DFT results

## Si<sub>5</sub>GeSn<sub>4</sub> [I-4m2, tetragonal], Si-site B (site 3 of 3), 1-in-15 replacement
TM results
theoretical widest gap near the Fermi level: 0.290 eV
theoretical gap between filled and empty levels: 0.000 eV